DFT results

Crystal & Symmetry & Case & Functional & Cleaving energy [J m⁻²] \\
\hline
As2Sb2Se3Te3 & Cm, #8 & two-dimensional crystal, 1L & PBE+D3(BJ) & 0.6 \\
NbSn2Se6 & C2/m, #12 & two-dimensional crystal, 2-layer-thick film & PBE+D3(BJ) & 0.4 \\